At the r²SCAN+rVV10 level, Ir<sub>2</sub>CrO<sub>7</sub> in P-1, triclinic shows a net moment of 0.05 μB per atom. At the DFT (r2SCAN) level, In<sub>2</sub>Ru<sub>3</sub>La<sub>5</sub> in I2<sub>1</sub>3, cubic shows an energy above competing phases of -14 meV/atom and a states at Fermi level of 0.77 per eV per atom. At the r²SCAN+rVV10 level, WBi<sub>2</sub>Te<sub>5</sub> in R-3m, rhombohedral shows a density of 8.06 g/cm³, an energy above competing phases of 193 meV/atom, a cohesive energy of 3.27 eV/atom and a states at Fermi level of 0.29 per eV per atom. At the r²SCAN+U+rVV10 level, copper molybdate in Pnma, orthorhombic shows a largest atomic moment of 0.72 μB, a magnetisation of 0.00 T and a lead of parallel spins over the best other order of -15 meV per magnetic atom. According to DFT (r2SCAN), VAg<sub>2</sub>LiO<sub>4</sub> in P4<sub>2</sub>/mcm, tetragonal has a net moment of 0.00 μB per atom. According to DFT (r2SCAN), LaFe4Al8 in P1 has a net moment of 0.64 μB per atom. According to DFT (r2SCAN), Nb<sub>2</sub>Sr in P2<sub>1</sub>/m, monoclinic has a largest atomic moment of 0.08 μB, a magnetisation of 0.01 T, a size of the spin polarisation at Fermi level of 6 % and a lead of parallel spins over the best other order of 114 meV per magnetic atom. At the DFT (r2SCAN) level, Nb<sub>2</sub>Ba<sub>2</sub>O<sub>5</sub> in Cmmm, orthorhombic shows a volume of 15.3 Å³ per atom. At the hybrid DFT (HSE06) level, ZnPrBaSbO<sub>6</sub> in Pc, monoclinic (remark: 4f levels left out) shows a calculated band gap of 4.00 eV. At the DFT (r2SCAN) level, Zr2CrAg in Fm-3m shows a volume of 19.8 Å³ per atom. At the DFT (r2SCAN) level, Al<sub>3</sub>Ni<sub>2</sub>Cu<sub>3</sub>S<sub>8</sub> in P1, triclinic shows a shear modulus of 33 GPa and a Young's modulus of 87 GPa. At the DFT (PBEsol) level, Ti<sub>3</sub>Si in P4<sub>2</sub>/n, tetragonal shows a bulk modulus of 139 GPa. According to DFT (r2SCAN), the (110) face of CuNiSc<sub>2</sub> in P4/mmm, tetragonal (nonmagnetic calculation) has a work function of 3.52 eV. According to a fit to the RPA's screening (on r²SCAN's bands), calcium nitride in C2/m, monoclinic has an inverse range of the screening of 1.31 Å⁻¹. At the DFT (r2SCAN) level, Mn<sub>4</sub>Si<sub>3</sub> in P-31m, trigonal shows a net moment of 1.50 μB per atom. According to DFT (r2SCAN), Ca2In2O5 in Pnma has a net moment of 0.00 μB per atom. At the DFT (r2SCAN) level, Ba3V2O7 in I4/mmm shows a shear modulus of 63 GPa and a Young's modulus of 163 GPa. According to DFT (r2SCAN), NiLa<sub>2</sub>SrTe<sub>5</sub> in P2<sub>1</sub>/m, monoclinic has a density of 6.33 g/cm³, an energy above competing phases of 70 meV/atom, a cohesive energy of 4.33 eV/atom and a states at Fermi level of 0.19 per eV per atom. At the DFT (r2SCAN) level, the (100) face of Fr<sub>3</sub>OI in Pm-3m, cubic shows a surface energy of 0.13 J/m². According to hybrid DFT (HSE06), MoFeCsO<sub>5</sub> in P2<sub>1</sub>, monoclinic has a calculated least direct gap of 4.24 eV. According to DFT (r2SCAN), Mo<sub>3</sub>V<sub>5</sub>Zr<sub>4</sub> in P-6m2, hexagonal has a volume of 17.5 Å³ per atom. According to DFT (r2SCAN), the (0001) face of Re<sub>3</sub>Zr<sub>3</sub>Si<sub>2</sub>B in P-62m, hexagonal has a surface energy of 2.76 J/m². According to LDA+U, LiCa2Mn2P3 in Cmcm has a twist of the spin spiral, by the generalised Bloch theorem of 225 ° per nm. According to DFT (r2SCAN), Ba2AgTaO5 in Cmcm has a net moment of 0.00 μB per atom.